Formula	System	Theory	Remark	Result
homogeneous gas-phase protolytic reaction between MoO2F2 and H2O2 producing MoO2(OOH)F and HF	-	ωB97M-V//ωB97X-D3(BJ)	this method missed its lab check on transition metals' reaction enthalpies	reaction enthalpy at 298 K 13.1 kJ/mol; Gibbs energy of reaction at 100 °C and 1 bar 19.7 kJ/mol; Gibbs energy of reaction at 200 °C and 1 bar 21.2 kJ/mol; Gibbs energy of reaction at 300 °C and 1 bar 22.7 kJ/mol; Gibbs energy of reaction at 400 °C and 1 bar 23.9 kJ/mol
fluorinated (111) facet of bixbyite In2O3 carrying 3.4 F per square nanometre	ligand transfer F* + SiCl4 → Cl* + SiFCl3, which hands Cl to a top In atom (originally bonded to 3 O and 3 F), simulation cell with a 1.78 nm² cross-section parallel to the surface	r2SCAN+rVV10	not checked against measurements; the reagent may bind far more strongly at the surface's O	adsorption energy before reaction (negative if bound) -0.50 eV